PtNi₂IrGe₂Si₂ [Pm]
functional: LDA
density of states within about 0.2 eV of the Fermi level: 0.261 states/eV per atom

TiTa₂IrCo₈ [Cm], -1% (001) biaxial strain
functional: PBE
density of states within about 0.4 eV of the Fermi level: 1.106 states/eV per atom
energy relative to the unstrained cell: 4.388 meV/atom
mean in-plane stress, positive in tension: -5.687 GPa

TiGe2O6 [C2], -1.5% uniaxial strain along [001]
functional: PBEsol
longest distance from Ge to its first shell of neighbours: 1.761 Å
mean transverse strain: 0.344 %

NaLiTe [P4/nmm]
functional: LDA
remark: without LO-TO splitting
highest zone-center phonon frequency: 385 cm-1

GaB₃N₃As [Cm], at 4 gigapascals
functional: LDA
mean electron effective mass: 0.63 m_e

YSc₃GaN₅ [R3m]
functional: HSEsol
calculated band gap: 1.27 eV

ordered InP₀.₅Sb₀.₅ [R3m], uniaxial [11̄00] strain of +2.4%
functional: SevenNet-l3i5 (machine-learned potential)
energy relative to the unstrained cell: 2.837 meV/atom
uniaxial stress, positive in tension: 1.206 GPa

Al₃PAs₂ [P3m1]
functional: MACE-MPA-0 (machine-learned potential)
lowest optical phonon at the zone centre (negative if imaginary): 49.16 cm⁻¹